Simulation summary

Compound, System, Method, B–O(carboxyl) Wiberg bond index, WBI_min(B–OH), Maximum boron–hydroxide bond order (Wiberg)
[B(C2H3O2)(OH)2](aq), "trigonal planar, singlet, ligand bound by 1 carboxyl O; ligand, in any protonation state: acetate", ωB97M-V/SMD//B3LYP-D4 with no outer waters, 0.83, 1.04, 1.05